## NiCo in P-3m1, No. 164, (10-11) facet, film thickness 6.2 Å
GGA-PBEsol results
⟨d_NN⟩: 2.368 Å
film thickness t from the outermost nuclear positions: 5.740 Å
shortest interatomic distance d_min: 2.344 Å

## rock-salt SnTe in Fm-3m, No. 225, iodine substituting for tellurium, 1/16 substitution
PET-MAD-S 1.6 (machine-learned potential) results
substitutional energy: -0.03 eV

## MoZr2Ge2 in P4/mbm, No. 127
PET-OMat-S (machine-learned potential) results
E_form: -0.67 eV per atom

## NaKRbSb in F-43m, No. 216, (110) facet, film thickness 8.6 Å
HSE results
calculated smallest direct gap: 0.674 eV